compound  space group  method  result
AgFeC2O6  R-3, #148  r2SCAN+U  mean Bader basin volume V_Bader of Ag 18.1 Å³; mean Bader basin volume V_Bader of Fe 7.7 Å³; mean Bader basin volume V_Bader of C 3.1 Å³; mean Bader basin volume V_Bader of O 12.8 Å³
TlNpTiCl6  P-31c  r2SCAN+U  mean Bader basin volume V_Bader of Tl 34.2 Å³; mean Bader basin volume V_Bader of Np 21.4 Å³; mean Bader basin volume V_Bader of Ti 12.2 Å³; mean Bader basin volume V_Bader of Cl 34.2 Å³